{"formula": "LaAu2Ge2", "sg": "I4/mmm", "xc": "r²SCAN", "density of electronic states g(E) within roughly 0.4 eV on either side of the Fermi level [states/eV per atom]": 0.277}
{"formula": "Pd4Cu5", "sg": "I4/mmm", "xc": "PBEsol", "enthalpy of formation [eV per atom]": -0.07}
{"formula": "Hf2TaC2N", "sg": "P3m1", "case": "(11-20) face, 4.8 Å thin film", "xc": "r2SCAN+SOC", "remark": "doubtful: it includes the strain energy of another functional's geometry", "γ_surf [J/m2]": 3.53}
{"formula": "Ti2MoSb", "sg": "P4/mmm", "case": "(110) face, 12.0 Å thin film", "xc": "r²SCAN", "mean nearest-neighbour distance [Å]": 2.704, "separation of the film's two opposite outermost atomic planes [Å]": 10.62, "shortest interatomic distance [Å]": 2.579}
{"formula": "CoVO4", "sg": "C2/m", "case": "(100) face, 11.0 Å thin film", "xc": "r2SCAN+rVV10", "γ_surf [J/m2]": 1.33}
{"formula": "CaGa2Al", "sg": "Pnma", "xc": "BEEF-vdW", "remark": "doubtful: it includes the strain energy of another functional's geometry", "enthalpy of formation [eV per atom]": -0.36}
{"formula": "ZrWCoSi2", "sg": "I-4m2", "xc": "BEEF-vdW", "net magnetic moment μ [μB per atom]": 0.25}
{"formula": "Hf2Rh2In", "sg": "P4/mbm", "case": "(100) surface, 3.8 Å film", "xc": "r²SCAN", "remark": "doubtful", "density of electronic states g(E) within roughly 0.2 eV on either side of the Fermi level [states/eV per atom]": 0.729}
{"formula": "Ru2Co4PtGeSi4", "sg": "I4mm", "xc": "MACE-MPA-0 (machine-learned potential)", "aggregate shear-wave velocity V_S [km s⁻¹]": 2.743, "elastic-constant Debye temperature T_D [K]": 400.8}
{"formula": "SrTi4O8", "sg": "R-3m", "case": "Hf-for-Ti substitution (Hf_Ti) (site 1 of 2), substituted fraction x = 1/8", "xc": "TM", "remark": "doubtful: it includes the strain energy of another functional's geometry", "ΔE_sub [eV]": -0.57}
{"formula": "CdHgZn2Te4", "sg": "Cm", "case": "(010) surface, 8.8 Å film", "xc": "PBEsol+D3(BJ)", "ionization potential (IP) [eV]": 5.31}
{"formula": "Mg4Pt2Ag", "sg": "R-3m", "case": "neutral Ag vacancy, 28-atom cell", "xc": "r²SCAN", "density of electronic states g(E) within roughly 0.4 eV on either side of the Fermi level [states/eV per atom]": 0.317}
{"formula": "Ta3Nb3AsP5", "sg": "Cm", "xc": "HSE06", "computed E_LUMO − E_HOMO [eV]": 0.091}
{"formula": "corundum-type In2O3", "sg": "R-3c", "case": "Pd-for-In substitution (Pd_In), substituted fraction x = 1/12", "xc": "r2SCAN-L", "remark": "doubtful: it includes the strain energy of another functional's geometry", "ΔE_sub [eV]": 4.03}
{"formula": "Mn3Ir4Ga", "sg": "Pmmm", "case": "neutral He interstitial, 32-atom cell", "xc": "PBEsol", "remark": "doubtful", "displacement d_max of the most displaced host atom [Å]": 0.256}
{"formula": "PtSSe", "sg": "P-3m1", "case": "sheet, 2 layers", "xc": "rVV10", "remark": "doubtful", "electron affinity (EA) [eV]": 5.54}
{"formula": "Pd5PtAl2", "sg": "I4/mmm", "xc": "PBEsol", "aggregate shear-wave velocity V_S [km s⁻¹]": 2.475, "elastic-constant Debye temperature T_D [K]": 341.2}
{"formula": "CaO3", "case": "(010)-cut slab, ~9 Å thick", "xc": "PBEsol", "lattice parameter a [Å]": 5.594, "unit cell dimension b [Å]": 5.653, "mean nearest-neighbour distance [Å]": 1.661, "out-of-plane distance between the outermost atoms [Å]": 7.689}
{"formula": "Hf3Zr2S2Se8", "case": "freestanding sheet", "xc": "EV93", "ionization potential (IP) [eV]": 5.46}
{"formula": "TiNiCu2", "case": "(001)-cut slab, film thickness ca. 10 Å, Miller indices {001} in the underlying tetragonal lattice, Ag substitution at the outermost Cu positions", "xc": "SOGGA", "density of electronic states g(E) within roughly 0.2 eV on either side of the Fermi level [states/eV per atom]": 0.655}
{"formula": "ZrSi2", "sg": "C2/c", "case": "Bi-for-Si substitution (Bi_Si) (next to 4 Si and 4 Zr), substituted fraction x = 1/20", "xc": "r2SCAN+rVV10+SOC", "density of electronic states g(E) within roughly 0.4 eV on either side of the Fermi level [states/eV per atom]": 0.309}
{"formula": "LaSnO", "sg": "P4/nmm", "xc": "PBEsol", "cell volume per atom [Å3/atom]": 22.7}
{"formula": "Ta3Nb2N5", "sg": "P-6m2", "case": "neutral N interstitial (N_i), 40-site supercell", "xc": "HISS", "density of electronic states g(E) within roughly 0.4 eV on either side of the Fermi level [states/eV per atom]": 0.072}
{"formula": "CsCo2P2", "sg": "I4/mmm", "case": "(100) face, 5.5 Å thin film", "xc": "PBEsol", "remark": "doubtful", "density of electronic states g(E) within roughly 0.2 eV on either side of the Fermi level [states/eV per atom]": 0.909}
{"formula": "Ga5Al2Sb7", "sg": "I-4m2", "case": "Sn-for-Sb substitution (Sn_Sb) (site 4 of 4), 7.14% Sn-doped", "xc": "HSE06", "remark": "doubtful", "cell spin magnetic moment [Bohr magnetons]": 0.000, "largest single-site spin moment (m_max) [Bohr magnetons]": 0.000}
{"formula": "Hf2SiGeO8", "sg": "I-4m2", "xc": "mBJ", "remark": "doubtful", "average electron effective mass [m_0]": 1.79}
{"formula": "FePt4Ni3", "sg": "I4/mmm", "case": "neutral antisite Pt on the Fe sublattice (Pt_Fe), 32-site supercell", "xc": "r²SCAN", "avg. 1NN radial relaxation around the defect (+ outward, − inward) [Å]": 0.039, "displacement d_max of the most displaced host atom [Å]": 0.061}
{"formula": "AuCuF6", "sg": "P21/c", "case": "(010) surface, 11.0 Å film", "xc": "r²SCAN", "γ_surf [J/m2]": 0.50}
{"formula": "Sc4Co2Au", "sg": "R-3m", "case": "(0001) face, 7.1 Å thin film", "xc": "WC", "density of electronic states g(E) within roughly 0.2 eV on either side of the Fermi level [states/eV per atom]": 0.885}
{"formula": "Ti2InS", "sg": "R3m", "case": "(11-20) face, 8.4 Å thin film", "xc": "r²SCAN", "work function φ [eV]": 3.54}
{"formula": "delta-Pd2Al3", "case": "Zr-for-Al substitution (Zr_Al) (6-fold site), 3.7% Zr-doped", "xc": "PBEsol", "density of electronic states g(E) within roughly 0.4 eV on either side of the Fermi level [states/eV per atom]": 0.249}
{"formula": "Co6PdNi", "sg": "P3m1", "case": "(11-20) surface, 5.0 Å film", "xc": "HSE06", "remark": "doubtful: the run may have ended in a false, metastable or unconverged electronic or spin state", "density of electronic states g(E) within roughly 0.2 eV on either side of the Fermi level [states/eV per atom]": 0.196, "spin polarisation near the Fermi level [%]": 14.63, "largest single-site spin moment (m_max) [Bohr magnetons]": 2.273}